Simulation summary

With r²SCAN, we obtain for FeAl [Pm-3m] (in tension along [110], other stresses relaxed) (remark: not checked against measurements; a lower, probably false magnetic state was set aside; run without spin, though a magnetic state lies lower at the highest stress; in r2SCAN an instability sets in before the peak) a nominal tensile strain at the stress maximum of 27.5 %. Calculations on cubic BAs [F-43m] (tensile axis ∥ [210], all other σ_ij = 0) with RPBE (remark: not checked against measurements) yield a nominal tensile strain at the stress maximum of 22.5 %. With r²SCAN, we obtain for ZnS [F-43m] (in tension along [110], other stresses relaxed) (remark: not checked against measurements) a nominal tensile strain at the stress maximum of 27.5 %.